[DFT (r2SCAN)] Zr₉C [Cmcm, no. 63]: enthalpy of formation = -0.17 eV/atom
[r2SCAN+rVV10] As₄Te₄ [P2₁/c, no. 14]: enthalpy of formation = 0.05 eV/atom
[r2SCAN+U] TaMnBaO₅ [C2/m, no. 12]: enthalpy of formation = -2.95 eV/atom
[DFT (r2SCAN)] Y₂GeAs₂ [P3m1, no. 156]: enthalpy of formation = -1.27 eV/atom
[r2SCAN+rVV10] MoSbS4 [P-1]: enthalpy of formation = -0.48 eV/atom
[DFT (r2SCAN)] PbZrS3 [Pnma]: enthalpy of formation = -1.36 eV/atom
[r2SCAN+rVV10] V₂TaZrSe₆ [P6₃, no. 173]: enthalpy of formation = -1.16 eV/atom
[r2SCAN+rVV10] TiHfSbSe₆ [P2₁/m, no. 11]: enthalpy of formation = -0.99 eV/atom
[DFT (r2SCAN)] Ba₂GeSiP₄ [Cmc2₁, no. 36]: enthalpy of formation = -0.73 eV/atom
[r2SCAN+U] HfCoO₃ [P6₃mc, no. 186]: enthalpy of formation = -2.72 eV/atom
[r2SCAN+rVV10] CdSe [Fm-3m]: enthalpy of formation = -0.67 eV/atom [experiment: CdSe (P63mc): formation enthalpy -145.62 kJ/mol]
[r2SCAN+U] beta-Cr₂P₂O₇: enthalpy of formation = -2.33 eV/atom